First-principles data

1. 6H-SiC (P63mc), started as P63mc: PBEsol density 3.228 g/cm³, mean distance to the nearest neighbour 1.884 Å, lattice constant a 3.077 Å, lattice constant c 15.10 Å, shortest distance from Si to another atom 1.883 Å; vs measured: density 3.22 g/cm³ (6H, ceramic, hot pressed, 92% 6H with minor other polytypes, minimal porosity), a = 3.08 Å (wurtzite, 6-layer polytype, listed c/a implies six-layer (6H) cell)
2. Cu4Zn4AsP3 (P-43m, cubic): PBE density 5.993 g/cm³, mean distance to the nearest neighbour 2.462 Å, lattice constant a 5.743 Å, mean distance from the Cu site to its 10 nearest neighbours 2.719 Å
3. K2RbBiI6 (Fm-3m, cubic): PBEsol density 3.589 g/cm³, mean distance to the nearest neighbour 3.365 Å, lattice constant a 12.80 Å, mean distance from the K site to its 12 nearest neighbours 4.530 Å
4. MoNb2N3 (P-3m1, trigonal): PBE density 8.507 g/cm³, mean distance to the nearest neighbour 2.182 Å, lattice constant a 3.108 Å, lattice constant c 7.554 Å, mean distance from the Mo site to its 6 nearest neighbours 2.194 Å
5. BaMn2SnO6 (P4/mmm): PBEsol density 6.784 g/cm³, mean distance to the nearest neighbour 2.060 Å, lattice constant a 3.850 Å, lattice constant c 7.628 Å, mean distance from the Mn site to its 6 nearest neighbours 1.921 Å
6. Au3Sb (Pmmn, orthorhombic): PBEsol density 15.58 g/cm³, mean distance to the nearest neighbour 2.898 Å, lattice constant a 4.774 Å, lattice constant b 5.822 Å, lattice constant c 5.465 Å, shortest distance from Au to another atom 2.886 Å
7. Fe4SeTe3 (P-6m2): PBEsol density 8.494 g/cm³, mean distance to the nearest neighbour 2.511 Å, lattice constant a 3.954 Å, lattice constant c 9.894 Å, mean distance from the Fe site to its 8 nearest neighbours 2.566 Å
8. LiPdIn2 (Fm-3m): PBEsol density 8.243 g/cm³, mean distance to the nearest neighbour 2.821 Å, lattice constant a 6.514 Å, mean distance from the Pd site to its 8 nearest neighbours 2.821 Å
9. Sn2Cd2SSe3 (Pm): rev-vdW-DF2 density 6.166 g/cm³, mean distance to the nearest neighbour 2.814 Å, lattice constant a 4.125 Å, lattice constant b 4.129 Å, lattice constant c 11.56 Å, β of the conventional cell 90.02 °
10. LaYFe2O6 (P4/mmm, tetragonal): PBE density 6.492 g/cm³, mean distance to the nearest neighbour 2.064 Å, lattice constant a 5.407 Å, lattice constant c 3.810 Å, mean distance from the Fe site to its 6 nearest neighbours 1.910 Å
11. WTiTe4 (P-6m2, hexagonal): rev-vdW-DF2 density 7.845 g/cm³, mean distance to the nearest neighbour 2.758 Å, lattice constant a 3.619 Å, lattice constant c 13.85 Å, mean distance from the Ti site to its 6 nearest neighbours 2.766 Å
12. SnZn2Sb2Te6 (R3m, rhombohedral): rev-vdW-DF2 density 5.981 g/cm³, mean distance to the nearest neighbour 2.877 Å, lattice constant a 4.336 Å, lattice constant c 64.39 Å, mean distance from the Zn site to its 3 nearest neighbours 2.596 Å